formula, space group, case, theory, defect formation energy [eV]
ZnTe, F-43m, "neutral missing Zn atom, zinc-rich environment", r²SCAN+rVV10, 2.51
L12 PbPt3, -, "neutral missing Pt atom, platinum-rich environment", r2SCAN, 0.13
SrTi4As6O24, R-3, "neutral missing O atom, oxygen-rich environment", r2SCAN, 2.21
Pt7Ni3, C2/m, "neutral missing Ni atom, nickel-rich environment", r2SCAN, 1.00
SiC, Pnnm, "neutral missing Si atom, silicon-rich environment", r2SCAN, 7.09
SnZrO3, R-3, "neutral missing Zr atom, zirconium-rich environment", r2SCAN, 11.71
Ni4Pt2In2N, P4/mmm, "neutral N vacancy, N-rich", r2SCAN, 0.39
Sr4GeSe2, I-42d, "neutral missing Se atom, selenium-rich environment", r2SCAN, 4.89
BaPdSe, P213, "neutral Se vacancy, Se-rich", r2SCAN, 2.84
Sc2AuZn, Fm-3m, "neutral Zn vacancy, Zn-rich", r2SCAN, 1.12
Ca2PbSnSi2O10, P-1, "neutral O vacancy, O-rich", r2SCAN, 1.52
infinite-layer NiLaO2, -, "neutral missing O atom, oxygen-rich environment", r2SCAN, 4.86
HfFeN2, P3m1, "neutral missing N atom, nitrogen-rich environment", r2SCAN, 2.37
Ce2Hf5N9, C2/m, "neutral N vacancy, N-rich", r2SCAN, 2.92
KBa2NiCl3, P4/mmm, "neutral Cl vacancy, Cl-rich", r²SCAN+rVV10, 4.32
Zn2CdMgSe4, I-42m, "neutral missing Se atom, selenium-rich environment", r²SCAN+rVV10, 3.46
W8Sn8O33, P1, "neutral missing O atom, oxygen-rich environment", r²SCAN+U, 1.14
Pt3Co2Nb10, Pnnm, "neutral missing Co atom, cobalt-rich environment", r2SCAN, 2.81
PbCa3Se4, I4/mmm, "neutral missing Se atom, selenium-rich environment", r²SCAN+rVV10, 4.06
Ru3Pb3O10, I-4m2, "neutral missing O atom, oxygen-rich environment", r2SCAN, 0.05
Al5O10As, Pmn21, "neutral missing O atom, oxygen-rich environment", r2SCAN, 2.48
InYS2, R-3m, "neutral missing S atom, sulfur-rich environment", r²SCAN+rVV10, 4.13
CdGa32Al3N36, P3, "neutral N vacancy, N-rich", r2SCAN, 0.33
Ni4Co3, I4/mmm, "neutral missing Co atom, cobalt-rich environment", r2SCAN, 1.55